- (11-20)-oriented ZrSrPI surface (R3m), 8.1 Å film: HSE06 hybrid DFT calculated band gap 0.27 eV
- GeSiC (I-4m2): PET-OMat-S (machine-learned potential) volume 14.2 Å³/atom
- Ga9Fe13 (C2/m), neutral H interstitial, 44-atom cell, Fe-rich: MACE-MPA-0 (machine-learned potential) defect formation energy 0.42 eV
- Al2Pd3Ca (P6/mmm): HSE06 hybrid DFT (remark: doubtful) density of states within about 0.4 eV of the Fermi level 0.225 states/eV per atom